{"compound": "4H-silicon carbide", "system": "beryllium on the carbon site, quasi-cubic (k) C site, total magnetic moment 0 μB for q = +2 and 1 μB for q = +1, metastable configuration for q = +1", "method": "HSE06", "remark": "it has rearranged away from the named sites; one charge is never the lowest (negative U); such barriers missed their lab check, and real ones can be far lower", "Marcus capture barrier (electron capture at charge +2) [eV]": 0.70, "classical capture barrier from the configuration-coordinate curves (hole capture at charge +1) [eV]": 0.49, "Marcus capture barrier (hole capture at charge +1) [eV]": 0.46}
{"compound": "organosilicate glass (SiCOH) with 25% of its bridges as Si-CH₂-Si (Si₃₂C₁₆O₄₈H₃₂ model)", "system": "reaction Si-C + H2O → Si-OH + H-C of one molecule with one Si-C bond, for one 1.86 Å Si–C bond selected for low transition-state energy, attacked Si coordinated by 3 O and 1 C, leaving C by 2 H and 2 Si, at 110°, 110° and 112° to the breaking bond", "method": "PBE0-D3(BJ) on r²SCAN+rVV10 geometries", "remark": "not checked against measurements; the glass is a bond-switching model", "energy of the molecule beside the bond before it reacts (relative to the free gas and the empty glass) [eV]": -0.51}
{"compound": "gas-phase dissociative electron attachment e⁻ + SiH2MeCl → SiH2Cl + CH3⁻", "method": "CCSD(T)//ωB97X-D3(BJ)", "remark": "not checked against measurements", "thermochemical threshold energy at 0 K [eV]": 3.82}
{"compound": "a 5-atom Nb cluster on bare TiN(100)", "system": "lowest form found, unreacted with the surface", "method": "PBEsol", "remark": "the same calculation in r2SCAN+rVV10 missed its lab check; the program warned about an electronic state", "binding energy per atom against free atoms (positive if bound) [eV]": 6.11}